Relaxed structures from a DFT study of these cases:
- an As vacancy with added H near the interface of Al2O3 on Ga-terminated GaAs(001)
- an As vacancy near the interface of Al2O3 on Ga-terminated GaAs(001)

They can include metastable forms and reference structures, such as a clean host or a free molecule. Learned potentials proposed many of the starting structures, and made any amorphous part.

A periodic cell (Al56As47Ga56H3O95), relaxed in r2SCAN:
257
Lattice="11.3358 0 0 0 11.3358 0 -0.0466 0.1965 31.2178" pbc="T T T"
Ga 8.662 8.701 0.167
Ga 2.57 8.824 0.238
Ga 8.162 2.744 0.265
O 1.728 4.092 0.266
Ga 5.791 5.507 0.331
Ga 0.126 11.259 0.313
Ga 5.269 0.476 0.495
Ga 2.865 2.909 0.989
As 9.815 4.294 1.381
As 1.26 7.155 1.472
As 7.065 7.27 1.483
As 4.104 10.059 1.7
As 9.894 10.063 1.738
As 1.338 1.334 1.908
As 6.966 1.462 1.877
As 4.369 4.447 1.957
Ga 8.464 5.745 2.91
Ga 11.226 2.971 2.979
Ga 2.697 5.851 3.033
Ga 11.301 8.541 3.045
Ga 5.616 8.614 2.994
Ga 8.452 0.047 3.193
Ga 5.707 2.974 3.327
Ga 2.788 11.352 3.289
As 1.333 4.354 4.437
As 9.857 7.131 4.434
As 4.175 7.237 4.446
As 9.852 1.566 4.491
As 7.003 9.963 4.527
As 4.207 1.515 4.6
As 7.144 4.441 4.559
As 1.329 9.928 4.574
Ga 11.264 0.106 5.893
Ga 2.745 2.956 5.921
Ga 5.604 5.819 5.875
Ga 11.279 5.757 5.889
Ga 8.456 8.543 5.898
Ga 5.629 0.088 5.972
Ga 8.487 2.957 5.956
Ga 2.802 8.585 5.957
As 1.339 1.51 7.327
As 7.052 1.535 7.343
As 4.202 4.386 7.29
As 1.376 7.161 7.327
As 7.022 7.18 7.344
As 9.867 10.004 7.3
As 9.896 4.353 7.355
As 4.196 10.016 7.367
Ga 8.471 0.092 8.726
Ga 5.609 2.97 8.721
Ga 8.446 5.746 8.747
Ga 2.804 5.773 8.743
Ga 11.312 8.609 8.729
Ga 2.754 0.094 8.754
Ga 11.283 2.923 8.765
Ga 5.635 8.62 8.768
As 4.181 1.545 10.103
As 1.389 4.345 10.13
As 9.903 7.162 10.111
As 7.075 10.032 10.15
As 9.862 1.499 10.174
As 7.028 4.349 10.186
As 4.2 7.212 10.168
As 1.355 10.017 10.209
Ga 5.626 0.159 11.485
Ga 2.761 2.921 11.544
Ga -0.008 5.761 11.541
Ga 8.527 8.584 11.518
Ga 11.254 0.104 11.635
Ga 8.431 2.891 11.603
Ga 5.628 5.823 11.582
Ga 2.795 8.596 11.637
As 9.92 4.317 12.926
As 4.159 4.375 12.903
As 4.29 10.084 12.929
As 1.361 1.542 13.015
As 6.985 1.479 13.023
As 1.343 7.162 13.029
As 7.104 7.244 12.957
As 9.85 9.975 13.031
Ga 2.863 0.124 14.332
Ga 5.571 3.021 14.317
Ga 8.579 5.806 14.279
Ga 2.796 5.727 14.406
Ga 6.005 8.996 14.351
Ga 8.026 10.983 14.401
Ga 11.216 2.903 14.46
Ga -0.021 8.619 14.487
As 4.394 7.235 15.535
As 7.095 4.426 15.579
As 9.749 1.251 15.709
As 4.004 1.783 15.811
As 1.649 9.958 15.763
As 9.819 7.192 15.867
As 1.264 4.402 15.952
Ga 8.298 2.811 16.854
Ga 0.201 0.13 16.971
Ga 5.76 5.872 17.003
Ga 2.993 8.235 17.205
Ga 5.518 0.771 17.287
Ga 0.071 6.145 17.436
Ga 2.25 2.825 17.592
H 7.988 9.621 17.626
Ga 8.384 8.107 17.663
O 6.938 1.804 17.878
H 4.944 4.9 17.92
O 1.233 7.663 17.873
O 6.685 7.211 17.97
O 1.242 1.294 18.164
O 8.727 3.609 18.442
O 11.207 10.407 18.458
O 4.236 8.429 18.611
O 4.68 11.283 18.679
O 11.272 5.059 18.929
O 2.816 3.883 19.022
O 9.608 7.58 18.958
Al 0.67 8.915 19.012
Al 7.517 2.43 19.51
Al 5.821 7.629 19.539
O 2.096 10.008 19.459
Al 1.014 0.136 19.604
Al 10.004 3.885 19.691
Al 3.827 9.702 19.808
O 6.359 3.79 20.056
Al 4.367 4.031 20.112
Al 1.357 4.747 20.138
Al 5.184 0.726 20.156
O 4.886 6.055 20.207
O 6.899 0.717 20.299
O 1.835 6.589 20.324
O 9.06 2.35 20.399
O 0.293 3.155 20.356
O 7.306 6.922 20.454
O 6.033 9.295 20.452
Al 8.928 7.589 20.565
O 4.358 2.208 20.721
O 0.096 8.62 20.673
Al 7.2 5.209 20.814
O 10.855 11.328 20.779
O 9.024 4.938 20.869
O 1.816 0.98 21.025
O 8.756 9.313 21.047
Al 3.437 6.663 21.053
O 3.787 8.417 21.156
Al 7.345 10.442 21.178
O 4.196 10.982 21.181
O 3.065 4.645 21.296
Al 9.695 1.144 21.396
Al 0.535 7.047 21.476
Al 10.403 9.794 21.553
Al 0.856 2.274 21.73
O 0.307 5.24 21.703
Al 3.354 1.195 21.838
O 9.931 7.119 22.069
O 8.546 0.195 22.223
Al 5.003 9.256 22.225
Al 9.977 5.24 22.423
O 6.723 5.183 22.53
O 10.736 1.852 22.662
O 6.455 10.305 22.828
O 2.137 2.77 22.868
O 3.519 6.539 22.931
O 6.005 7.854 23.038
Al 2.943 4.507 23.066
O 1.038 7.641 23.083
O 6.655 2.097 23.256
O 9 3.847 23.33
Al 5.367 6.171 23.338
O 10.735 9.692 23.309
O 3.969 0.842 23.462
Al 7.21 3.78 23.512
O 4.597 4.362 23.638
O 3.708 9.394 23.6
Al 7.632 0.325 23.748
Al 2.633 7.912 23.827
Al 10.633 7.609 23.851
Al 9.818 2.461 24.046
O 10.608 5.81 24.057
Al 7.11 8.848 24.083
O 1.476 0.686 24.29
Al 5.317 1.614 24.277
Al 0.358 10.664 24.462
Al 3.061 10.882 24.463
Al 1.523 2.574 24.648
O 1.994 4.461 24.6
O 8.218 10.177 24.573
O 8.759 7.8 24.684
O 8.731 1.379 24.843
O 11.14 3.077 25.001
O 1.74 9.68 25.019
O 5.281 6.271 25.091
O 6.395 0.485 25.207
O 6.798 4.197 25.162
Al 4.988 4.442 25.422
Al 10.872 4.803 25.43
O 4.664 2.634 25.528
O 2.323 7.186 25.513
Al 9.456 9.38 25.51
O 10.996 8.166 25.593
O 6.09 8.945 25.622
O 10.589 10.775 25.823
O 3.964 11.38 25.947
Al 2.234 5.467 26.061
O 9.38 5.12 26.349
Al 5.839 7.326 26.348
Al 1.312 8.466 26.251
Al 7.772 1.143 26.422
O 2.02 2.3 26.397
Al 5.63 10.514 26.375
Al 8.95 7.091 26.509
Al 3.692 1.714 26.615
Al 7.592 4.562 26.714
O 3.745 4.851 26.669
O 0.613 5.237 26.778
O 7.326 6.495 26.819
O 7.916 2.775 27.044
O 8.851 8.904 27.103
O 4.603 7.225 27.595
Al 10.529 11.085 27.552
O 6.669 11.485 27.612
O 9.064 0.678 27.807
Al 0.854 2.295 27.794
O 6.044 4.518 27.807
O 2.078 9.017 27.768
O 4.819 9.83 27.857
O 0.691 0.55 28.026
O 10.667 3.155 28.008
O 9.927 6.912 28.008
Al 10.389 5.172 28.117
O 4.347 1.672 28.227
Al 4.504 5.532 28.276
Al 9.005 2.647 28.436
Al 3.735 8.53 28.399
O 10.997 9.693 28.505
O 8.624 4.505 28.765
Al 9.643 8.546 28.769
Al 4.822 11.305 28.782
Al 1.413 10.352 28.922
O 1.855 2.836 29.138
O 3.026 5.385 29.132
Al 7.686 11.45 29.219
Al 6.947 4.854 29.297
O 3.014 11.29 29.303
Al 3.134 1.718 29.545
O 0.093 5.345 29.595
O 5.683 6.034 29.735
O 8.417 9.838 29.715
Al 1.706 4.577 29.807
O 8.277 1.841 29.883
O 3.515 8.475 30.079
O 6.006 11.444 30.089
H 10.772 0.961 30.394
O 9.782 7.728 30.476
O 1.162 10.137 30.706
O 6.895 4.22 30.932
O 3.946 1.978 31.062
Ga 10.854 6.266 31.147

A periodic cell (Al56As47Ga56H3O95, charge -2), relaxed in r2SCAN:
257
Lattice="11.3358 0 0 0 11.3358 0 -0.0466 0.1965 31.2178" pbc="T T T"
Ga 8.673 8.71 0.168
Ga 2.565 8.832 0.23
Ga 8.168 2.754 0.264
O 1.724 4.08 0.255
Ga 5.804 5.517 0.338
Ga 0.138 11.269 0.322
Ga 5.27 0.48 0.491
Ga 2.873 2.914 0.989
As 9.834 4.291 1.38
As 1.276 7.151 1.466
As 7.091 7.269 1.491
As 4.119 10.053 1.694
As 9.917 10.06 1.739
As 1.364 1.33 1.919
As 6.982 1.455 1.868
As 4.387 4.442 1.958
Ga 8.495 5.74 2.931
Ga 11.251 2.967 3
Ga 2.723 5.852 3.047
Ga 5.642 8.615 3.009
Ga -0.005 8.536 3.058
Ga 8.479 0.047 3.2
Ga 5.732 2.967 3.335
Ga 2.821 11.347 3.305
As 1.37 4.347 4.447
As 9.899 7.12 4.445
As 9.884 1.556 4.503
As 4.211 7.226 4.455
As 7.045 9.958 4.531
As 4.247 1.504 4.614
As 7.177 4.425 4.567
As 1.369 9.915 4.584
Ga 11.307 0.093 5.919
Ga -0.006 5.751 5.921
Ga 5.646 5.806 5.904
Ga 8.502 8.535 5.92
Ga 5.683 0.084 5.999
Ga 8.525 2.945 5.986
Ga 2.792 2.952 5.951
Ga 2.85 8.576 5.984
As 1.398 1.492 7.338
As 4.256 4.37 7.323
As 9.92 9.982 7.321
As 7.103 1.524 7.379
As 9.943 4.341 7.369
As 1.439 7.144 7.354
As 7.073 7.165 7.353
As 4.271 9.992 7.376
Ga 2.843 0.08 8.769
Ga 8.521 0.06 8.77
Ga 0.002 2.908 8.785
Ga 5.665 2.958 8.792
Ga 8.497 5.737 8.781
Ga 2.883 5.774 8.805
Ga 0.047 8.596 8.773
Ga 5.704 8.595 8.817
As 1.454 4.32 10.141
As 9.954 7.151 10.132
As 4.263 1.493 10.151
As 9.929 1.473 10.18
As 7.079 4.368 10.236
As 4.282 7.208 10.237
As 1.486 9.985 10.206
As 7.134 10.003 10.198
Ga 0.069 0.091 11.596
Ga 2.836 2.895 11.567
Ga 8.467 2.851 11.612
Ga 0.053 5.745 11.554
Ga 8.583 8.55 11.595
Ga 5.632 11.377 11.608
Ga 5.722 5.861 11.723
Ga 2.956 8.66 11.757
As 9.998 4.245 12.9
As 4.222 4.328 12.939
As 7.057 1.431 13.033
As 1.46 1.505 13.037
As 1.449 7.115 13.009
As 10.027 9.978 12.96
As 7.185 7.309 13.139
As 4.514 9.935 13.174
Ga 8.659 5.73 14.239
Ga 3.019 0.102 14.342
Ga 5.593 2.927 14.37
Ga 0.105 8.598 14.434
Ga 8.329 11.072 14.383
Ga 11.272 2.854 14.453
Ga 2.803 5.628 14.462
Ga 7.115 8.992 15.27
As 4.375 7.076 15.541
As 7.118 4.388 15.564
As 9.835 1.28 15.741
As 1.736 9.932 15.748
As 9.976 7.095 15.795
As 4.123 1.676 15.936
As 1.302 4.297 15.942
H 6.558 10.549 16.844
Ga 0.291 0.109 16.935
Ga 8.256 2.764 16.862
Ga 5.583 5.625 17.022
Ga 3.022 8.116 17.165
Ga 5.699 0.435 17.264
Ga 0.192 6.053 17.348
Ga 8.095 7.748 17.346
Ga 2.368 2.757 17.542
O 6.918 1.806 17.903
O 1.244 7.629 17.87
H 4.958 4.53 17.989
O 6.538 6.904 18.056
O 1.288 1.276 18.162
O 8.706 3.632 18.424
O 11.239 10.41 18.434
O 4.238 8.406 18.602
O 4.58 11.258 18.714
O 9.206 7.784 18.805
O 11.225 5.113 18.929
O 2.749 3.891 19.009
Al 0.728 8.928 18.964
Al 7.484 2.461 19.485
Al 5.726 7.578 19.541
O 2.097 10.003 19.504
Al 1.016 0.138 19.585
Al 9.969 3.902 19.663
Al 3.867 9.747 19.739
Al 5.132 0.766 20.113
O 6.34 3.795 20.09
Al 4.32 4.063 20.051
Al 1.326 4.742 20.1
O 4.799 6.02 20.194
O 6.844 0.732 20.302
O 0.251 3.164 20.336
O 1.787 6.598 20.31
O 9.028 2.359 20.383
O 5.993 9.316 20.437
O 7.197 6.943 20.53
Al 8.786 7.677 20.482
O -0.014 8.579 20.558
O 4.305 2.234 20.706
O 8.975 4.949 20.846
Al 7.163 5.217 20.815
O 10.824 11.328 20.759
O 1.78 0.983 21.038
Al 3.376 6.674 21.04
O 3.773 8.417 21.126
O 8.694 9.365 21.063
Al 7.282 10.487 21.167
O 4.195 11.001 21.209
O 2.997 4.648 21.283
Al 9.663 1.149 21.37
Al 0.46 7.044 21.419
Al 10.369 9.784 21.491
Al 0.821 2.292 21.709
O 0.247 5.249 21.687
Al 3.335 1.192 21.816
O 9.859 7.15 22.014
O 8.496 0.245 22.222
Al 4.952 9.296 22.185
Al 9.917 5.274 22.384
O 6.677 5.203 22.539
O 10.702 1.858 22.646
O 6.415 10.328 22.834
O 2.072 2.798 22.872
O 3.471 6.554 22.919
Al 2.888 4.518 23.044
O 0.983 7.669 23.025
O 5.945 7.887 23.037
O 6.611 2.12 23.255
O 8.956 3.87 23.316
Al 5.321 6.2 23.319
O 10.693 9.702 23.264
O 3.911 0.881 23.467
Al 7.17 3.8 23.502
O 4.539 4.377 23.634
O 3.649 9.422 23.575
Al 7.587 0.357 23.735
Al 10.576 7.645 23.796
Al 2.578 7.935 23.779
Al 9.777 2.48 24.015
O 10.548 5.849 24.026
Al 7.057 8.889 24.053
O 1.423 0.705 24.287
Al 5.27 1.644 24.266
Al 0.305 10.681 24.422
Al 3.009 10.905 24.445
Al 1.471 2.592 24.628
O 1.939 4.49 24.59
O 8.17 10.212 24.578
O 8.709 7.832 24.663
O 8.692 1.408 24.835
O 11.093 3.101 24.983
O 1.684 9.7 24.992
O 5.246 6.288 25.078
O 6.348 0.515 25.203
O 6.757 4.209 25.157
Al 4.945 4.463 25.404
Al 10.842 4.834 25.39
O 4.627 2.656 25.53
O 2.277 7.21 25.479
Al 9.406 9.396 25.494
O 10.948 8.179 25.563
O 6.051 8.968 25.611
O 10.549 10.786 25.797
O 3.915 11.391 25.937
Al 2.2 5.495 26.038
Al 1.266 8.485 26.218
O 9.352 5.138 26.327
Al 5.814 7.344 26.326
Al 7.739 1.161 26.407
O 1.982 2.32 26.381
Al 5.592 10.536 26.355
Al 8.929 7.105 26.484
Al 3.651 1.726 26.602
Al 7.562 4.579 26.7
O 3.709 4.881 26.66
O 0.574 5.265 26.756
O 7.301 6.513 26.801
O 7.885 2.791 27.04
O 8.823 8.918 27.094
Al 10.502 11.092 27.527
O 4.585 7.242 27.585
O 6.642 11.499 27.602
O 2.048 9.031 27.737
O 9.038 0.687 27.789
Al 0.827 2.304 27.781
O 6.022 4.537 27.806
O 4.791 9.85 27.84
O 0.663 0.559 28.008
O 10.645 3.167 27.994
O 9.905 6.927 27.988
Al 10.378 5.189 28.093
O 4.32 1.687 28.211
Al 4.487 5.55 28.27
Al 8.983 2.666 28.423
Al 3.706 8.549 28.372
O 10.976 9.704 28.485
O 8.608 4.523 28.748
Al 9.621 8.556 28.756
Al 4.809 11.325 28.766
Al 1.39 10.361 28.907
O 1.834 2.841 29.123
O 3.019 5.386 29.137
Al 7.673 11.461 29.206
Al 6.934 4.87 29.291
O 2.991 11.303 29.284
Al 3.116 1.728 29.538
O 0.084 5.354 29.577
O 5.675 6.05 29.739
O 8.407 9.849 29.709
Al 1.693 4.579 29.801
O 8.268 1.852 29.87
O 3.485 8.49 30.049
O 5.994 11.457 30.073
H 10.786 0.982 30.406
O 9.781 7.737 30.46
O 1.153 10.141 30.69
O 6.9 4.229 30.923
O 3.944 1.981 31.046
Ga 10.853 6.273 31.141

A periodic cell (Al56As47Ga56H3O95, charge +1, net moment 1 μB), relaxed in r2SCAN:
257
Lattice="11.3358 0 0 0 11.3358 0 -0.0466 0.1965 31.2178" pbc="T T T"
Ga 8.664 8.699 0.165
Ga 2.577 8.82 0.24
Ga 8.164 2.744 0.263
O 1.736 4.095 0.264
Ga 5.791 5.504 0.325
Ga 0.131 11.254 0.31
Ga 5.272 0.473 0.498
Ga 2.866 2.906 0.99
As 9.815 4.292 1.381
As 1.261 7.152 1.472
As 7.062 7.267 1.48
As 4.103 10.057 1.705
As 9.897 10.061 1.736
As 1.336 1.333 1.908
As 6.968 1.463 1.878
As 4.371 4.445 1.956
Ga 8.459 5.742 2.904
Ga 11.221 2.967 2.977
Ga 2.693 5.845 3.026
Ga 11.297 8.536 3.042
Ga 5.61 8.606 2.991
Ga 8.454 0.046 3.187
Ga 5.704 2.97 3.325
Ga 2.784 11.349 3.288
As 1.329 4.349 4.434
As 9.849 7.126 4.431
As 9.85 1.564 4.496
As 4.164 7.228 4.45
As 7.002 9.96 4.514
As 4.204 1.51 4.601
As 7.138 4.438 4.559
As 1.323 9.925 4.574
Ga 11.262 0.102 5.892
Ga 2.735 2.949 5.915
Ga 11.27 5.749 5.878
Ga 5.591 5.806 5.874
Ga 8.444 8.539 5.883
Ga 5.631 0.077 5.957
Ga 8.479 2.956 5.955
Ga 2.788 8.577 5.957
As 1.338 1.505 7.334
As 7.044 1.525 7.34
As 4.187 4.369 7.299
As 1.351 7.153 7.331
As 7.007 7.179 7.335
As 9.851 9.998 7.293
As 9.888 4.354 7.359
As 4.198 10.007 7.357
Ga 2.774 0.091 8.74
Ga 8.47 0.092 8.718
Ga 5.588 2.936 8.719
Ga 2.778 5.759 8.735
Ga 8.43 5.756 8.731
Ga 11.276 8.599 8.722
Ga 11.268 2.916 8.76
Ga 5.613 8.601 8.761
As 4.185 1.512 10.147
As 1.367 4.335 10.136
As 9.848 7.18 10.138
As 7.054 10.03 10.138
As 9.858 1.486 10.183
As 7.019 4.334 10.151
As 4.172 7.196 10.173
As 1.353 10.012 10.167
Ga 5.66 0.123 11.528
Ga 2.747 2.912 11.547
Ga 5.595 5.757 11.538
Ga 11.286 5.761 11.517
Ga 8.483 8.643 11.543
Ga 11.304 0.105 11.608
Ga 8.397 2.877 11.578
Ga 2.736 8.589 11.607
As 4.148 4.345 12.923
As 9.899 4.297 12.899
As 7.045 7.219 12.942
As 1.38 1.53 13.04
As 1.316 7.122 13.03
As 9.892 10.003 13.013
As 4.214 10.089 12.958
As 6.979 1.496 13.052
Ga 8.477 5.715 14.22
Ga 5.26 8.301 14.176
Ga 5.471 2.943 14.378
Ga 11.253 2.949 14.436
Ga 2.753 5.668 14.41
Ga 0.021 8.666 14.442
Ga 8.353 11.289 14.444
Ga 2.888 0.19 14.452
As 6.992 4.425 15.564
As 9.829 1.454 15.787
As 9.886 7.016 15.765
As 1.59 9.994 15.792
As 1.371 4.282 15.946
As 3.979 7.189 15.868
As 4.133 1.653 16.003
H 6.664 10.585 16.669
Ga 8.236 2.899 16.904
Ga 0.183 0.185 16.99
Ga 5.591 5.796 16.986
Ga 5.821 0.413 17.271
Ga 0.244 5.96 17.32
Ga 2.386 2.7 17.623
Ga 8.403 7.4 17.551
Ga 2.638 8.653 17.71
O 6.978 1.837 17.899
O 6.656 7.151 17.928
O 0.938 7.674 17.903
H 4.982 4.781 17.998
O 1.265 1.227 18.196
O 8.709 3.772 18.441
O 11.163 10.362 18.432
O 4.318 8.419 18.611
O 4.742 11.284 18.723
O 11.276 5.092 18.919
Al 11.157 8.666 18.865
O 2.834 3.874 19.011
O 9.527 7.822 18.97
O 2.319 9.981 19.226
Al 7.521 2.448 19.512
Al 5.796 7.637 19.551
Al 1.107 11.291 19.57
Al 10.031 3.899 19.677
Al 4.046 9.776 19.788
Al 5.197 0.809 20.15
O 6.372 3.792 20.083
Al 4.373 4.042 20.113
Al 1.384 4.762 20.145
O 4.909 6.062 20.207
O 6.915 0.773 20.319
O 9.126 2.329 20.286
O 1.883 6.615 20.298
O 0.338 3.18 20.354
O 7.333 6.911 20.38
O 6.084 9.329 20.393
O 0.017 8.622 20.638
O 4.346 2.246 20.743
Al 8.878 7.652 20.675
Al 7.224 5.201 20.818
O 10.886 11.299 20.755
O 9.046 4.942 20.865
O 1.855 0.883 21.007
Al 3.469 6.703 21.054
O 3.872 8.448 21.142
O 8.746 9.359 21.096
Al 7.336 10.502 21.19
O 4.28 11.017 21.214
Al 9.731 1.149 21.341
O 3.07 4.665 21.287
Al 0.591 7.084 21.446
Al 10.403 9.828 21.607
Al 0.897 2.212 21.671
O 0.306 5.303 21.658
Al 3.372 1.192 21.862
O 9.888 7.136 22.101
O 8.576 0.239 22.211
Al 5.012 9.294 22.269
Al 9.998 5.254 22.418
O 6.761 5.215 22.531
O 10.764 1.854 22.613
O 2.173 2.731 22.821
O 6.476 10.333 22.828
O 3.55 6.568 22.921
Al 2.981 4.478 23.047
O 6.045 7.877 23.027
O 1.055 7.677 23.055
O 6.676 2.11 23.26
O 9.023 3.85 23.31
Al 5.39 6.193 23.337
O 10.761 9.704 23.331
O 3.99 0.845 23.485
Al 7.231 3.795 23.514
O 4.633 4.379 23.622
O 3.722 9.403 23.615
Al 7.665 0.339 23.751
Al 2.649 7.918 23.832
Al 10.651 7.607 23.862
Al 9.845 2.453 24.009
O 10.648 5.809 24.046
Al 7.146 8.849 24.098
O 1.494 0.686 24.29
Al 5.347 1.614 24.287
Al 0.383 10.666 24.491
Al 3.082 10.891 24.486
Al 1.545 2.565 24.629
O 2.031 4.435 24.569
O 8.255 10.179 24.555
O 8.777 7.8 24.694
O 8.764 1.386 24.836
O 11.162 3.075 24.967
O 1.765 9.683 25.039
O 5.301 6.289 25.087
O 6.43 0.487 25.21
O 6.822 4.216 25.159
Al 5.013 4.454 25.418
Al 10.874 4.791 25.423
O 4.691 2.646 25.526
O 2.326 7.177 25.497
Al 9.479 9.384 25.521
O 11.019 8.172 25.59
O 6.116 8.954 25.625
O 10.605 10.779 25.837
Al 2.247 5.452 26.037
O 3.992 11.392 25.96
O 9.391 5.126 26.341
Al 1.333 8.458 26.261
Al 7.798 1.146 26.424
O 2.037 2.304 26.387
Al 5.856 7.334 26.355
Al 5.655 10.52 26.387
Al 8.961 7.092 26.517
Al 3.715 1.733 26.619
Al 7.607 4.565 26.72
O 3.759 4.856 26.654
O 0.63 5.223 26.755
O 7.338 6.5 26.829
O 7.93 2.779 27.038
O 8.866 8.906 27.107
O 4.612 7.228 27.591
Al 10.546 11.092 27.566
O 6.69 11.49 27.615
O 9.082 0.687 27.808
Al 0.869 2.299 27.787
O 6.051 4.519 27.799
O 2.095 9.011 27.776
O 4.838 9.83 27.863
O 0.711 0.554 28.028
O 10.678 3.159 27.997
O 9.95 6.914 28.005
Al 10.4 5.17 28.114
O 4.359 1.677 28.234
Al 4.51 5.532 28.268
Al 9.018 2.647 28.433
Al 3.754 8.53 28.408
O 11.013 9.694 28.51
O 8.629 4.509 28.753
Al 9.658 8.547 28.773
Al 4.83 11.308 28.787
Al 1.429 10.351 28.926
O 1.865 2.838 29.135
O 3.031 5.385 29.119
Al 7.695 11.453 29.225
Al 6.952 4.855 29.292
O 3.027 11.29 29.305
Al 3.142 1.718 29.548
O 0.1 5.343 29.593
O 5.685 6.032 29.73
O 8.429 9.841 29.716
Al 1.715 4.577 29.805
O 8.286 1.846 29.882
O 3.533 8.474 30.088
O 6.015 11.446 30.093
H 10.777 0.955 30.39
O 9.785 7.725 30.476
O 1.174 10.136 30.708
O 6.901 4.222 30.928
O 3.948 1.974 31.068
Ga 10.858 6.262 31.144
